Fe2AlSi (P4/mmm, no. 123) was studied in r²SCAN, where its Fe 3d PDOS at EF (states/eV/Fe atom) equals 1.10, its Al 3p PDOS at EF (states/eV/Al atom) equals 0.096 and its Si 3p PDOS at EF (states/eV/Si atom) equals 0.086.

Within r²SCAN, ScZnIn (P63mc, no. 186) is found to have an interband ε2 at 0.5 eV of 5.2, an interband ε2 at 0.75 eV of 20, an interband ε2 at 1 eV of 26, an interband ε2 at 1.25 eV of 34, an interband ε2 at 1.5 eV of 44 and an interband ε2 at 2 eV of 18.